* Ag3PSe4(100) slab [Pmn2_1, #31], thickness t = 15.7 Å: HSE06 ionization energy 5.90 eV
* NaFeF3 (sodium iron trifluoride) [Pnma, #62], (001) facet, thickness t = 8.1 Å: HSE06 ionization energy 5.25 eV
* HgRbSbSe3(001) slab [P2_1/c, #14], thickness t = 8.4 Å: PBEsol+D3 ionization energy 4.28 eV
* paratellurite (tellurium dioxide), (101) facet, thickness t = 12.2 Å: GGA-PBEsol ionization energy 6.13 eV
* AgBiOSe [P4/nmm], (101) surface, 7.3 Å film: r²SCAN ionization energy 5.01 eV
* In4ZnP4S(11-20) slab [R3m, #160], thickness t = 8.2 Å: WC ionization energy 5.25 eV
* Sb2SSe2 [R-3m], sheet, 2 layers: HSE06+D3 ionization energy 5.52 eV
* TlKCl2(11-20) slab [R3m, #160], thickness t = 10.8 Å: BLYP ionization energy 5.46 eV
* GaN (gallium nitride), slab model of the (110) surface, thickness ≈ 8 Å, Sc substituted for the outermost Ga: PBEsol+SOC ionization energy 3.11 eV
* SnCsS3, slab model of the (110) surface, thickness ≈ 7 Å, Se substituted for the outermost S: GGA-PBEsol ionization energy 5.09 eV
* AlInS3, P(S) (site 1 of 3) in a sheet, site fraction 1/24: GGA-PBEsol (remark: doubtful) ionization energy 6.40 eV
* PbGaIO6(11-20) slab [P312, #149], thickness t = 5.2 Å: BLYP ionization energy 6.03 eV